DFT results

Calculations on W incorporated on the Si sublattice (W_Si) in 4H-carborundum (4H polytype, charge 0, spin 1, on the quasi-cubic site of Si, about C3v symmetry, nucleus: W with 4 C at 2.02 to 2.07 Å, part of the defect and with the most spin) with HSE06 (remark: transition-metal guests' couplings missed their lab check; much of the isotropic part may be the PAW potential's error; the PAW potential made test molecules' isotropic parts too large; the orbital term is left out, and may be large; the isotropic part lacks core polarization; in a test radical the isotropic part was over 25% off the all-electron value) yield an isotropic ¹⁸³W hyperfine coupling a of -91.8 MHz.